{"compound": "GaInCdO4", "space_group": "No. 8", "method": "DFT-HSE06", "calculated maximum bandgap in the neighbourhood of the Fermi energy [eV]": 2.029, "calculated energy separation between the highest filled and lowest empty states [eV]": 2.029}
{"compound": "Sn2CdPb3S6", "space_group": "No. 2", "system": "neutral Cd antisite on the Sn site, 36-atom cell", "method": "DFT-HSE06", "calculated maximum bandgap in the neighbourhood of the Fermi energy [eV]": 0.819, "calculated energy separation between the highest filled and lowest empty states [eV]": 0.819}